Compound; System; Functional; Remark; Result
Mo(110) with adsorbed Mo(CH2CHCH2); -; RPBE//rev-vdW-DF2; the same calculation in rev-vdW-DF2 missed its lab check; formation energy (against Mo(s), CH4(g) and H2(g)) 3.61 eV
fluorine interstitial defect in a-In-Zn-O, In/Zn = 5/1; mean over sites, EF = Ec, versus ½F2; HISS; "a learned potential made the glass; not checked against measurements"; formation energy (charge -1) -3.48 eV
SiBrI2 adsorbed on Si-terminated TiSi2(111) (Strukturbericht C54); -; r²SCAN+rVV10//rev-vdW-DF2; the same calculation in rev-vdW-DF2 missed its lab check; formation energy (against HBr(g), SiH4(g), HI(g) and H2(g)) -3.38 eV
c-CH(O)CH2CH2CHCHCH2CH2CH/Rh(111); -; optB88-vdW//rev-vdW-DF2; the same calculation in rev-vdW-DF2 missed its lab check; formation energy (against H2O(g), CH4(g) and H2(g)) 6.86 eV
N_O in amorphous In-Zn oxide (In:Zn = 2:1); at an O site originally bonded to Zn at 1.87 Å, In at 2.04 Å, Zn at 2.05 Å, Fermi level at the conduction band minimum, against ½N2 and ½O2; r²SCAN; "a learned potential made the glass; not checked against measurements, and a related check on crystals missed; one site in one model; in a larger cell the conduction band may take its electrons"; "formation energy (charge +1) 4.66 eV; formation energy (charge -1) 4.56 eV"
interstitial fluorine in amorphous indium gallium zinc oxide (In:Ga:Zn = 1:3:6); site of a threefold-coordinated fluoride anion at charge -1, F–Zn distances of 2.06, 2.09 and 2.23 Å, Fermi energy at the conduction band edge, with respect to ½F2; HISS; "a learned potential made the glass; not checked against measurements; one site in one model"; formation energy (charge -1) -4.26 eV
extra O atom at an interstitial site near the amorphous HfO2/amorphous InGaZn4O7 interface; 3.3 Å into the amorphous InGaZn4O7 from interface 1, bonded to 1 O + 2 Zn at charge 0, bonded to 1 Hf + 3 Zn at charge -2, Fermi level at the VBM of amorphous InGaZn4O7, against O2 molecules; HISS; "one site in one model; not checked against measurements"; formation energy (charge 0) 0.86 eV
SiH3SiHSiH3 on the Ni/Si-terminated NiSi(010) surface (b < a < c setting); -; r²SCAN+rVV10//rev-vdW-DF2; "the same calculation in rev-vdW-DF2 missed its lab check; the surface itself rearranges; a bond is so stretched that an adsorbate may be little more than its pieces; some starts fell apart, so it may be short-lived"; formation energy (against SiH4(g) and H2(g)) -2.26 eV